Calculated properties

Formula; Space group; Case; Method; Result
PbGe2SnTe5; P3m1; -1% biaxial strain in the (0001) plane; rev-vdW-DF2; "energy relative to the unstrained structure 1.005 meV per atom; mean biaxial stress (tension positive) -0.522 GPa"
Si8C5Ge3; Cm, monoclinic; +2.4% uniaxial deformation along [001]; PET-OMat-S (machine-learned potential); "energy relative to the unstrained structure 4.897 meV per atom; stress along the uniaxial loading direction (positive for tension) 4.575 GPa"